DFT results

* YGe3 (Cmcm), (001) surface, 9.7 Å film: r²SCAN+SOC (remark: doubtful) D(E) averaged from about 0.2 eV below to about 0.2 eV above EF 0.482 states/eV per atom
* Ti4CN3 (P4/mmm), (110) surface, 6.4 Å film: PBE D(E) averaged from about 0.2 eV below to about 0.2 eV above EF 0.352 states/eV per atom
* tetragonal tungsten silicide (110) surface (I4/mmm, #139), 9.0 Å film: AM05 D(E) averaged from about 0.2 eV below to about 0.2 eV above EF 0.463 states/eV per atom
* rock-salt scandium monosulphide (001) surface (Fm3̄m, #225), 12.9 Å film: LDA D(E) averaged from about 0.2 eV below to about 0.2 eV above EF 0.523 states/eV per atom
* ordered W₀.₈Mo₀.₂ (010) surface (Fmmm, #69), 6.7 Å film: optB88-vdW D(E) averaged from about 0.2 eV below to about 0.2 eV above EF 0.938 states/eV per atom
* Ge₂PbC₃ (P3m1, #156), 2D sheet, 1 layer: rev-vdW-DF2 D(E) averaged from about 0.2 eV below to about 0.2 eV above EF 0.172 states/eV per atom
* TaWN₂ (100) surface (Imm2, #44), 8.7 Å film: PBEsol D(E) averaged from about 0.2 eV below to about 0.2 eV above EF 0.357 states/eV per atom
* α′-Ag3In (Pm-3m), (111) surface, 7.3 Å film: LDA (VWN) D(E) averaged from about 0.2 eV below to about 0.2 eV above EF 0.465 states/eV per atom
* PtPdGe₂ (Pmc2₁, #26): AM05 D(E) averaged from about 0.2 eV below to about 0.2 eV above EF 0.243 states/eV per atom
* TiAu₂, (001)-oriented slab, about 13 Å thick, with Hg for the outermost Au: WC D(E) averaged from about 0.2 eV below to about 0.2 eV above EF 0.687 states/eV per atom, maximum site-projected spin moment 0.412 Bohr magnetons
* Nb₂CN (100) surface (Imm2, #44), 9.0 Å film: PBEsol D(E) averaged from about 0.2 eV below to about 0.2 eV above EF 0.592 states/eV per atom
* SrCu₂N₂ (110) surface (P2/m, #10), 12.5 Å film: PBE+D4 D(E) averaged from about 0.2 eV below to about 0.2 eV above EF 0.726 states/eV per atom